Simulation summary

Formula & Case & Method & Remark & Net Ru growth per cycle (400 °C) [atoms/nm²] \\
\hline
thermal ALD of ruthenium on a Ru(0001) surface from Ru(hfac)2(CO)$_2$ (hfac = hexafluoroacetylacetonate) followed by Al(CH$_3$)$_3$ & doses: 10 Pa for 2 s then 100 Pa for 10 s, with 5 s purges, hfac: hexafluoroacetylacetonate & a mean-field microkinetic model on rev-vdW-DF2 (worse than guessing on published processes) & this model missed its lab check; the model has no sink for the precursor's carbon, so any that stays limits growth; the cycles deposit an excess of the co-reactant's metal, with solid C favoured; the co-reactant alone keeps depositing its own metal & 0.00 \\